We ran hybrid DFT (HSE06) on the (100) facet of CuPd2Sc [I4/mmm, #139] (10.1 Å thick) and found that its work function is 3.7 eV.